First-principles data

According to MACE-MPA-0 (machine-learned potential), V4InZnC2 (P-6m2) has an elastic constant C44 of 77.79 GPa, a Poisson's ratio (Hill average) of 0.298, a longitudinal speed of sound in a polycrystal of 6.507 km/s, a transverse speed of sound in a polycrystal of 3.493 km/s and an elastic Debye temperature of 495.9 K.

According to r²SCAN, Na2BaS2 (I4/mmm) has a theoretical band gap of 2.73 eV.

At the PET-OMAD-S (machine-learned potential) level, AlBNP (Pmc21) shows a volume of 11.5 Å³ per atom.

According to r2SCAN-L, LaCuAl6 (P4/mmm) has a density of states within about 0.2 eV of the Fermi level of 0.277 states/eV per atom.